DFT results

crystal	space group	method	atomic volume [Å³ per atom]
Hf3ScN4	Pm-3m	PBEsol+SOC	11.3